DFT results

Q: What does a mean-field microkinetic model on RPBE//rev-vdW-DF2 (worse than guessing on published processes) give for thermal ALD of Ru on Ru(10-15) from Ru(acac)3, then N2H4 (doses: 10 Pa for 2 s then 100 Pa for 10 s, with 5 s purges, acac: acetylacetonate) (remark: this model missed its lab check; every site acts as a step edge in the model; the precursor already loosens a ligand as it lands; the model has no sink for the precursor's carbon, so any that stays limits growth; no growth of Ru, with solid C favoured; that may be false, as this functional puts deposition too far uphill)?
A: The net per-cycle Ru growth at 100 °C is 0.00 atoms/nm².